Simulation summary

Compound & Case & Method & Remark & Depth of the (+1/-1) level below the conduction band edge with only the hydride included in charge state -1 [eV] \\
\hline
hydrogen interstitial defect in amorphous In-Ga-Zn oxide of metal composition In:Ga:Zn = 1:3:2 & mean over sites & DD-PBE0 & a learned potential made the glass; not checked against measurements & -0.12 \\